Within DFT-r2SCAN, HfVAs (I4/mmm) is found to have an average volume per atom of 16.2 Å3/atom.

Within r2SCAN+rVV10, BiSeBr (No. 62) is found to have a total magnetic moment per atom of 0.00 μB/atom.

AlHF₂ (No. 15) was studied in DFT-HSE06, where its theoretical smallest direct gap equals 7.56 eV.

Within DFT-PBE, PtW (No. 51) is found to have an average volume per atom of 15.5 Å3/atom.